First-principles data

Within DD-PBE0, O at an interstitial site in amorphous In-Ga oxide (In:Ga = 1:5 at. ratio) (site relaxing to a peroxide at q = 0, first O: d(O–Ga) = 1.85, 2.34 Å, second O: d(O–Ga) = 1.96 Å, d(O–In) = 2.18 Å) (remark: a learned potential made the glass; not checked against measurements, and a related check on crystals missed; a single hole may be bound too weakly; one site in one model; includes a lasting rearrangement of the glass) is found to have a (0/−) CTL below the CBM of 1.69 eV, a (−/2−) CTL below the CBM of 2.33 eV, a (0/−) CTL above the VBM of 2.76 eV and a (−/2−) CTL above the VBM of 2.12 eV.
Within RPBE on r2SCAN+rVV10 geometries, lone cadmium adatom on suspended monolayer graphene with a subnanometre one-ring pore (six C atoms removed) whose 6 edge atoms are each capped by one hydrogen atom (remark: not checked against measurements) is found to have a cross-layer diffusion barrier starting at the landing site of 2.71 eV.
wurtzite-type AlN with lanthanum substituted on 8.33% of the cation sites ((0001) layer biaxially strained by -2%, one quasi-random Al44La4N48 structure, one polar domain) was studied in r2SCAN+rVV10 (remark: not checked against measurements), where its second-order elastic constant C11 equals 365 GPa, its second-order elastic constant C12 equals 163 GPa, its second-order elastic constant C13 equals 115 GPa, its second-order elastic constant C33 equals 378 GPa and its second-order elastic constant C44 equals 90 GPa.
aniline adsorbed on Si0.5Ge0.5(100)-(2×1), with one Cl on each dimer atom (molecular adsorption, coverage 0.82 nm⁻²) was studied in RPBE-D3//r2SCAN+rVV10 (remark: not checked against measurements; one random arrangement of the alloy), where its adsorption energy (negative if bound) equals -0.25 eV.
the gas-phase reaction Al(CH3CH(CH2)CH3)3 → Al(CH3CH(CH2)CH3)2(CH3CHCH2) + CH3 was studied in CCSD(T)//PBE0-D3(BJ) (remark: not checked against measurements), where its reaction enthalpy ΔrH at T = 298 K equals 322.9 kJ mol⁻¹.
Within DFT-r2SCAN, interstitial H paired with Mn substituting for Al in cubic Al (space group Fm-3m, No. 225) (supercell of 108 sites, pair distance 1.73 Å, 3 shared host neighbours, H with 3 neighbouring Al) (remark: the functionals find different magnetic states) is found to have a μ(Mn) of 3.17 μB and a μ(H) of 0.01 μB.
the 180° domain wall on the (31-40) plane in wurtzite AlN (IDB*-type boundary kinked every 3½ cells, advancing by displacement of its kinks, biaxially strained by -1% in the plane normal to the polar axis) was studied in DFT-PBEsol (remark: not checked against measurements), where its γDW equals 296 mJ/m², its domain-wall sideways-motion barrier per unit area (entire wall advancing one step) equals 150.2 mJ/m² and its polarization difference across the domain wall equals 277.3 μC cm⁻².
interstitial O in a stack of amorphous ZrO2 sandwiched between TiN(001) electrodes (distance to the outermost electrode plane 1.9 Å, interface 1, sheet density 8.6×10¹³ cm⁻²) was studied in DFT-HSE06 (remark: one site in one model; includes another atom's leaving its site; includes a wider rearrangement of the stack; far spins add noise; not checked against measurements), where its E_form (EF = electrode Fermi level, μ referenced to molecular O2) equals -6.10 eV.
Within r2SCAN on HSE06 geometries, Cr incorporated on the Si sublattice in quartz (SiO2) (space group P3_221, No. 154) (charge 0, spin 1, about C2 symmetry, nucleus: Cr with 4 O at 1.74 Å, part of the defect and with the most spin) is found to have a ∫(ρ↑ − ρ↓) dV over the atom's Voronoi cell of 1.776 electrons.
Within HSE06 on r2SCAN geometries, a Zn atom (bonded to 4 O at 1.92 to 2.00 Å) in amorphous In-Ga-Zn oxide (In:Ga:Zn = 3:1:2) (defect-free, quenched sample 4) (remark: such values missed their lab check; a learned potential made the glass) is found to have a nuclear quadrupole coupling constant C_Q of ⁶⁷Zn of 13.1 MHz.
Within RPBE//rev-vdW-DF2, CH3C(CH3)N adsorbed on Al-terminated Al3Ta(110) (remark: the same calculation in rev-vdW-DF2 missed its lab check) is found to have a formation energy E_f with respect to gaseous CH4, NH3 and H2 of 2.61 eV.
the SrNbO3(001)/wz-Al0.67Sc0.33N(0001)/SrNbO3(001) heterostructure in short circuit with NbO2 electrode termination at both interfaces (8 cation planes thick, ordered alloy with zigzag chains of the rarer cation, cubic perovskite SrNbO3 strained to fit the film, abrupt single-domain model, polarity named as it started, planes counted from the interface that the polarization points away from) was studied in r2SCAN+rVV10 (remark: not checked against measurements; the film didn't stay uniform, so its phase and any polarization are only the starting ones), where its average Bader charge of the cations in cation plane 7 equals 2.22 e and its average Bader charge of the cations in cation plane 8 equals 2.17 e.
Within ωB97M-V//ωB97X-D3(BJ), the gas-phase formation of Sn(HCOO)Cl3 and HCl from SnCl4 and HCOOH by protonolysis is found to have an Eckart tunnelling correction κ for the highest-energy TS at 100 °C of 1, an Eckart tunnelling correction κ for the highest-energy TS at 200 °C of 1, an Eckart tunnelling correction κ for the highest-energy TS at 300 °C of 1 and an Eckart tunnelling correction κ for the highest-energy TS at 400 °C of 1.
Within ωB97X-D3(BJ), gaseous SiCl(OH)3 (name: chlorotrihydroxysilane) is found to have a Hirshfeld charge of the silicon atom of 0.52 e, a Hirshfeld charge of the chlorine atom of -0.16 e and a Hirshfeld charge per hydroxo ligand of -0.12 e.
Cl incorporated on the P sublattice in cubic In4AsP3 (space group P-43m, No. 215) (ordered alloy, under the most favorable growth conditions for the defect, Δμ_Cl = -2.02 eV and Δμ_P = -0.7 eV relative to the elemental phases) was studied in r2SCAN+rVV10 with HSE06 band edges (remark: not checked against measurements), where its ΔEf(q = +2) with the Fermi energy at the VBM equals -0.37 eV, its ΔEf(q = 0) with the Fermi energy at the VBM equals 1.58 eV and its ΔHf (EF = E_VBM + Eg/2) equals 0.77 eV.
Within scalar-relativistic r2SCAN, a pair of neutral Ge and Kr atoms in vacuum (lowest electronic state found, interaction energy divided by the bare nuclear Coulomb repulsion) (remark: not checked against measurements) is found to have a screening function φ(2 Å) of 0.000331, a screening function φ(2.2 Å) of 0.000152, a screening function φ(2.4 Å) of 5.82e-05, a screening function φ(2.6 Å) of 1.22e-05 and a screening function φ(2.8 Å) of -8.24e-06.
Within DFT (LDA), polar orthorhombic (Pca21) ZrO2 with Y on 6.25% of the cation sites and compensating vacancies on 1.56% of the O sites, with the dopants filling adjacent cation planes in turn, normal to the polar phase's b axis (stress-free Zr30Y2O63 supercell, uniform ferroelectric switching through the tetragonal phase) (remark: the same calculation in r2SCAN+rVV10 missed its lab check; real films switch at far lower fields) is found to have a theoretical intrinsic coercivity from the steepest slope of the polarization-reversal path, forward of 7.7 MV/cm and an intrinsic coercive field from the maximum slope of the switching path, backward of 9.0 MV/cm.
An ordered monolayer of the alkyne C8H6 (R-C≡CH → RCC* + ½ H2, R = phenyl) on clean tungsten (110) surface (4.04 molecules/nm², 2 per cell) was studied in BEEF-vdW on rev-vdW-DF2 geometries (remark: not checked against measurements), where its monolayer formation energy per molecule from the uncoated substrate and the vapor (negative values favorable) equals -3.53 eV and its bare-substrate work function equals 5.07 eV.
An H atom (neighbours Zn at 1.69 Å (which has 4 O), In at 1.94 Å (5 O); nearest O at 2.39 and 2.48 Å) at an O vacancy holding one H (charge 0; as H on metal; the missing O was bonded to 1 In, 1 Ga and 1 Zn; nearest metals Zn at 1.7 Å, In at 2.1 Å, Ga at 2.5 Å, Zn at 3.2 Å and Zn at 3.5 Å) in amorphous InGaZnO4 (cooled at 270 K/ps) was studied in LAK on r2SCAN geometries (remark: a learned potential made the glass; this form is never the stable one in HSE06), where its l = 0 component of the spin population in the atom's PAW augmentation sphere equals 0.002 electrons.
Within DFT-HSE06, Ge on a lattice site complexed with Zn on a lattice site in Si-I (charge -1, spin 1/2, about Cs symmetry, nucleus: Si with 3 Si at 2.33 to 2.36 Å and 1 Zn at 2.35 Å, 3.88 Å from the atom with the most spin, mean of 2 alike) (remark: sensitive to the k-mesh; the isotropic part lacks core polarization) is found to have a ²⁹Si isotropic hyperfine coupling constant of -11.2 MHz and a ²⁹Si anisotropic hyperfine parameter b (with A∥ = a + 2b) of -4.15 MHz.
Within DD-RSH-CAM, Si on Zr's site in HfZrO4 (space group P-1) (an ordered alloy) is found to have a d_min(Si–O), q = +4 of 1.67 Å, a Si displacement from the ideal lattice site, charge state +4 of 0.58 Å, a d_min(Si–O), q = +2 of 1.64 Å, a Si displacement from the ideal lattice site, charge state +2 of 0.65 Å, a d_min(Si–O), q = 0 of 1.63 Å and a Si displacement from the ideal lattice site, charge state 0 of 0.54 Å.
Within r2SCAN + defect scattering theory, the Al self-interstitial in tetragonal Re2Al intermetallic (space group I4/mmm, No. 139) (remark: not checked against measurements; a host atom left its site as it relaxed; spin-orbit coupling would change it) is found to have a Δρ0,avg/c in the dilute limit of 21.3 μΩ cm per at.%, an a-axis residual resistivity per atomic percent in the dilute limit of 18.5 μΩ cm per at.% and a residual resistivity increase per at.% of defects along [001], dilute limit of 27.0 μΩ cm per at.%.
the gas-phase dissociation GeH3(OiPr)⁺ → GeH2(OiPr) + H⁺ was studied in ωB97M-V//ωB97X-D3(BJ) (remark: not checked against measurements), where its dissociation energy (T = 0 K) equals 7.71 eV.
Within LC-ωPBE-D3(BJ)/SMD//B3LYP-D4, the aqueous cleavage of the Si-N bond of Si(NHSiH3)2F-NHSiH3 (a cluster model of silicon nitride) by water (helped by H3PO4) (3 further explicit waters, etchant at 1 mol/L, associative path) (remark: this method missed its lab check) is found to have a relative Gibbs energy of TS4 (Si-O bond forming, 25 °C, separated reactants = 0) of 23.4 kJ mol⁻¹, a G_rel of the 4th intermediate (adduct, 25 °C, separated reactants as reference) of 0.7 kJ mol⁻¹, a Gibbs energy change from the isolated reactants to the fifth transition state (H transfer) at 25 °C of 0.0 kJ mol⁻¹, a G(fifth intermediate, adduct) − G(separated reactants) at 25 °C of -13.1 kJ mol⁻¹, a Gibbs energy of the sixth transition state relative to the separated reactants (Si-O breaks and H transfer, 25 °C) of 31.5 kJ/mol and a relative free energy ΔG of the adduct intermediate Int6 at 25 °C with the separated reactants taken as zero of 6.4 kJ mol⁻¹.
Within PBEsol on r2SCAN geometries, an extra Cu atom in amorphous Si2N2O (mean over cells' lowest sites) (remark: not checked against measurements; a learned potential made the glass; the guest binds to a flaw of the glass in some cells) is found to have a (+/−) CTL above the VBM of 1.76 eV.
Within RPBE on rescaled r2SCAN geometries, an added hydrogen atom in amorphous Ta2N (single cell, highest saddle point on the lowest-barrier percolation path, Ta neighbors at 1.80, 1.89 and 1.94 Å, no ZPE correction) (remark: not checked against measurements; for H in metallic glasses such barriers are mostly above the measured ones; a learned potential made the glass) is found to have an energy barrier to permeation per permeating atom measured from gas-phase H2 of 0.31 eV and a diffusion energy barrier of 0.75 eV.
An O atom (bonded to 2 Ga and 1 Zn; 3.55 Å from the defect) at an O vacancy (charge +2; the missing O was bonded to 3 Ga; nearest metals Ga at 2.0 Å, Ga at 2.2 Å, Ga at 2.4 Å, Zn at 3.1 Å and Ga at 3.1 Å) in amorphous oxide of Ga and Zn in the atomic ratio 2:1 was studied in LAK on r2SCAN geometries (remark: such values missed their lab check; a learned potential made the glass), where its NQCC C_Q for ¹⁷O equals 5.71 MHz.
CoCp2 adsorbed on hydroxylated rutile SnO2(110), with 4.7 terminal OH and 4.7 bridging OH per nm² (molecular adsorption, coverage 0.78 nm⁻²) was studied in r2SCAN+rVV10 (remark: a self-trapped state could be lower; the gap nearly closes, so it's sensitive to the cell and method), where its net atoms-in-molecules (Bader) charge on the adsorbate equals 0.90 e, its adsorption-induced change in vacuum level, ΔE_vac equals -3.03 eV and its modulus of the adsorbate's Hirshfeld-projected spin magnetic moment equals 0.01 μB.
Within LAK on r2SCAN geometries, a Ga atom (neighbours O at 1.84, 1.88 and 1.89 Å; nearest metal Ga at 3.13 Å; 1.81 Å from the defect) with the most spin in its sphere at an O vacancy (charge +1; the missing O was bonded to 2 In and 2 Ga; nearest metals Ga at 1.8 Å, In at 2.5 Å, Ga at 2.6 Å, In at 2.8 Å and Ga at 3.4 Å) in amorphous In-Ga oxide (In:Ga = 2:1) (remark: a learned potential made the glass; it may ionize in a larger cell; this form is never the stable one in HSE06) is found to have a l = 0 component of the spin population in the atom's PAW augmentation sphere of 0.135 electrons, a p spin population ρp inside the atom's PAW sphere of 0.109 electrons and a d contribution to the atomic spin moment inside the PAW sphere of 0.003 electrons.
the reaction Si2H6* → SiH3SiH2* + H* on Ru(0001) precovered with 1.9 acac per nm² (1.59 nm² cell, acac: acetylacetonate) was studied in harmonic transition-state theory on rev-vdW-DF2 (remark: this method missed its lab check on clean surfaces' barriers; an adsorbate has partly split; it may split as it lands), where its log10 of the forward rate coefficient in s⁻¹ at 200 °C equals 13.0, its log10 of the forward rate coefficient in s⁻¹ at 300 °C equals 13.1 and its log10 of the forward rate coefficient in s⁻¹ at 400 °C equals 13.1.
monoclinic (P21/c) Hf0.5Zr0.5O2 with In on 12.5% of the cation sites and compensating vacancies on 3.12% of the O sites (stress-free, one quasi-random Hf14Zr14In4O62 cell) was studied in r2SCAN+rVV10 (remark: not checked against measurements), where its shortest lattice parameter of the pseudocubic cell equals 5.147 Å, its length of the middle pseudocubic axis equals 5.185 Å and its largest of the three pseudocubic cell lengths equals 5.308 Å.
orthorhombic ScPdGa intermetallic (space group Pnma, No. 62) (r2SCAN-relaxed structure, b < a < c) was studied in r2SCAN+SOC, where its ballistic conductance per unit area across the (001) plane equals 0.403 ×10¹⁵ S/m², its ballistic conductance per unit area across the (100) plane equals 0.651 ×10¹⁵ S/m², its ballistic conductance per unit area across the (010) plane equals 0.529 ×10¹⁵ S/m², its ballistic conductance per unit area across the (110) plane equals 0.618 ×10¹⁵ S/m², its ballistic conductance per unit area across the (101) plane equals 0.607 ×10¹⁵ S/m² and its ballistic conductance per unit area across the (011) plane equals 0.503 ×10¹⁵ S/m².